Calculated properties

Formula	Space group	Theory	Remark	Result	expt.
C₁₃H₁₃NO₃S	P2₁	r²SCAN+rVV10	-	me* 6.90 m_0	-
LaCrO₄(OH)	P2₁/c	DFT (r2SCAN)	-	DOS effective mass md* of the conduction band 3.7 m_0; effective conduction band density of states (300 K) 1.8e+20 cm^-3; E_CB2 − E_CB1 0.00 eV; effective hole mass 3.4 m_0; density-of-states mass md* for holes 6.4 m_0; NV (300 K) 4.1e+20 cm^-3	-
RuAuZn	P4/nmm	DFT (r2SCAN)	-	Drude plasma frequency 5.28 eV; vF,rms 6.03 ×10⁵ m/s; resistivity–mean free path product (ρλ) 11.7 ×10⁻¹⁶ Ω m²; smallest principal plasma frequency 3.05 eV; maximum plasma energy ħω_p 6.10 eV; ρ0λ along the best axis 8.78 ×10⁻¹⁶ Ω m²	-
LaNiAgGa2	P4/nmm	DFT (r2SCAN)	metallic, and in good metals electrons carry most of the heat	Pugh's ratio B/G 3.08; longitudinal wave velocity 4.16 km s⁻¹; shear wave velocity 1.98 km s⁻¹; mean sound velocity vm 2.23 km s⁻¹; Debye temperature θD 248 K; minimum lattice contribution to the thermal conductivity 0.63 W/(m·K)	-
Rh₂Al	Pnma	DFT (r2SCAN)	-	ΔHf -0.7 eV per atom	-
ZnCr₂O(PO₄)₂	Pnma	r²SCAN+U	-	electron occupation of the 2p subshell per oxygen atom 5.0; centre of gravity of the occupied O 2p states with respect to the top of the valence band -4.63 eV	-
Sr2Au4GaAl3	P-4m2	DFT (r2SCAN)	metallic, and in good metals electrons carry most of the heat	Pugh's ratio B/G 2.91; longitudinal wave velocity 3.69 km s⁻¹; shear wave velocity 1.79 km s⁻¹; mean sound velocity vm 2.01 km s⁻¹; Debye temperature θD 216 K; minimum lattice contribution to the thermal conductivity 0.53 W/(m·K)	-
C13H11ClF2N2O3	P-1	r²SCAN+rVV10 shifted to the HSE06 gap	-	n at 589 nm along the indicatrix axis 40° from the crystallographic c axis 1.52; n(589 nm) at 32° from the a axis 1.79; n at 589 nm along the indicatrix axis 55° from the crystallographic c axis 2.09	-
K₂PtTe₃O₁₂	R3̄m	DFT (r2SCAN)	-	me* 0.59 m_0	-
C24H34N2O10	P-1	r²SCAN+rVV10	-	energy separation between the two highest valence bands 0.34 eV	-
C14H10CdN6O6	C2/c	r²SCAN+rVV10	-	volume per atom 11 Å^3/atom	-
LaNiCu₂	P1̄	DFT (r2SCAN)	-	Drude plasma frequency 3.24 eV; vF,rms 3.61 ×10⁵ m/s; resistivity–mean free path product (ρλ) 18.8 ×10⁻¹⁶ Ω m²; smallest principal plasma frequency 2.68 eV; maximum plasma energy ħω_p 3.98 eV; ρ0λ along the best axis 13.7 ×10⁻¹⁶ Ω m²	-
AcNpO₅	Immm	DFT (r2SCAN)	-	electron occupation of the 5f subshell per neptunium atom 3.5; centre of gravity of the occupied Np 5f states with respect to the top of the valence band -2.16 eV; electron occupation of the 2p subshell per oxygen atom 4.5; centre of gravity of the occupied O 2p states with respect to the top of the valence band -2.16 eV	-
Ba3NpZr2O9	P-3m1	r²SCAN shifted to the HSE06 gap	-	direct-transition absorption onset at α = 1 × 10⁴ cm⁻¹ 3.50 eV; theoretical excess of the optical onset over the energy gap 0.14 eV; direct-transition absorption onset at α = 10 × 10⁴ cm⁻¹ 6.14 eV; direct-transition absorption coefficient α(589 nm) 0.00 per μm; photovoltaic efficiency limit of a 0.5 μm film from direct optical transitions 1.4 %	-
LaY2Al	P4/mmm	DFT (r2SCAN)	-	electron occupation of the 5d subshell per lanthanum atom 2.5; La 5d-band center vs. EF (occupied states) -0.93 eV; electron occupation of the 4f subshell per lanthanum atom 0.1; La 4f-band center vs. EF (occupied states) -0.57 eV; electron occupation of the 4d subshell per yttrium atom 2.0; Y 4d-band center vs. EF (occupied states) -1.32 eV	-
BiCuS₂	Pm	hybrid DFT (HSE06)	-	theoretical energy band gap 1.0 eV	BiCuS2 (Pnma): band gap = 1.65 eV (approximate value)
ScHfAg₆	Pmm2	DFT (r2SCAN)	-	N(EF) including spin-orbit coupling 0.45 per eV per atom	-
KLuSe₂	R3̄m	r²SCAN+rVV10 shifted to the HSE06 gap	-	direct-transition absorption onset at α = 1 × 10⁴ cm⁻¹ 3.84 eV; theoretical excess of the optical onset over the energy gap 1.06 eV; direct-transition absorption onset at α = 10 × 10⁴ cm⁻¹ 3.89 eV; direct-transition absorption coefficient α(589 nm) 0.00 per μm; photovoltaic efficiency limit of a 0.5 μm film from direct optical transitions 0.1 %	-
CuAgAl₂	Cmcm	DFT (r2SCAN)	-	imaginary dielectric function ε2 (interband only) at 3 eV 13; imaginary dielectric function ε2 (interband only) at 5 eV 3.5	-
RbAgCeCl₆	P3̄1c	hybrid DFT (HSE06)	-	theoretical energy band gap 2.1 eV	-
La₆Co₃Zn	P2₁/m	DFT (r2SCAN)	-	Vzz(Zn) 3.10 ×10²¹ V/m²; asymmetry parameter of the electric field gradient at Zn 0.85; abs(CQ) for Zn 9.15 MHz; highest pure quadrupole resonance frequency of zinc 2.48 MHz	-
MnPdTe₄	C2/m	r²SCAN+rVV10	-	average partial charge on manganese by Bader partitioning 0.84 e; average partial charge on palladium by Bader partitioning -0.14 e; average partial charge on tellurium by Bader partitioning -0.18 e	-
PrAl₃Br₁₂	P3₁21	r²SCAN+rVV10	-	mean Bader atomic volume of praseodymium 19.8 Å^3; mean Bader atomic volume of aluminum 5.3 Å^3; mean Bader atomic volume of bromine 41.1 Å^3	-
MgCuSn₂As₄	I4̄	r²SCAN+rVV10	-	CIELAB lightness L* 64; CIELAB a* 1; CIELAB b* 0.00; C* (CIELAB color) 1	-
C₁₈H₂₀	P2₁/c	r²SCAN + SOC	-	magnitude of the valence-band spin splitting 0.00 meV; k-linear spin-splitting coefficient of the valence band 0.00 eV Å; spin-splitting energy ΔE (CB) 0.00 meV; coefficient α of the linear-in-k spin splitting in the conduction band 0.00 eV Å	-
Rb6AlP3	P21/m	r²SCAN+rVV10	-	ΔE_hull 0.0 meV per atom; E_coh per atom 2.45 eV per atom; theoretical density 3.31 g/cm³	-
Tl2MnIn2Cl6	C2/m	r²SCAN+U+rVV10 shifted to the HSE06 gap	-	refractive index n (λ → ∞) 2.08; ion-clamped dielectric constant 4.34; refractive index at a wavelength of 589 nm 2.20; Δn(λ → ∞) 0.110; refractive-index anisotropy at 589 nm 0.168; direct-transition absorption onset at α = 1 × 10⁴ cm⁻¹ 3.02 eV	-
MgPdPt	Pnma	DFT (r2SCAN)	-	PDOS(EF) of palladium 4d orbitals per eV per atom of Pd 0.27; PDOS(EF) of platinum 5d orbitals per eV per atom of Pt 0.35	-
LaZrNi₂P₂	P3̄m1	DFT (r2SCAN)	-	Drude plasma frequency 3.37 eV; vF,rms 3.35 ×10⁵ m/s; resistivity–mean free path product (ρλ) 16.1 ×10⁻¹⁶ Ω m²; smallest principal plasma frequency 2.40 eV; maximum plasma energy ħω_p 3.77 eV; ρ0λ along the best axis 14.0 ×10⁻¹⁶ Ω m²	-
Sc₂Ni₃RhSi₄	P4̄m2	DFT (r2SCAN)	metallic, and in good metals electrons carry most of the heat	Pugh's ratio B/G 2.21; longitudinal wave velocity 6.86 km s⁻¹; shear wave velocity 3.64 km s⁻¹; mean sound velocity vm 4.07 km s⁻¹; Debye temperature θD 503 K; minimum lattice contribution to the thermal conductivity 1.4 W/(m·K)	-
RbBeP	Pnma	r²SCAN+rVV10	-	hole eff. mass (b direction) 0.18 m_0; a-axis hole effective mass 31 m_0	-
Cs₂NbBr₆	Fm3̄m	r²SCAN+rVV10 shifted to the HSE06 gap	-	refractive index n (λ → ∞) 2.08; ion-clamped dielectric constant 4.31; refractive index at a wavelength of 589 nm 1.80; direct-transition absorption onset at α = 1 × 10⁴ cm⁻¹ 1.59 eV; theoretical excess of the optical onset over the energy gap 0.16 eV; direct-transition absorption onset at α = 10 × 10⁴ cm⁻¹ 1.59 eV	-